Simulation summary

PBEsol on rescaled r2SCAN geometries run on Ru [P63/mmc], cleavage through a sheet of V on Ru sites in the (0001) plane, 3.95 V per nm² or 1 per 4 primitive cells of the plane, neutral cell, cut between atomic planes 2.13 Å apart (remark: not checked against measurements; may be of another magnetic state) finished: change in work of separation per V solute atom vs. the undoped crystal, without surface relaxation = 0.10 eV, ideal cleavage strength (rigid separation, estimated at the opening where the r2SCAN stress peaks) = 41.9 GPa, peak traction change Δσ_max/σ_max,0 relative to the pure crystal (estimated at the r²SCAN peak opening) = -0.4 %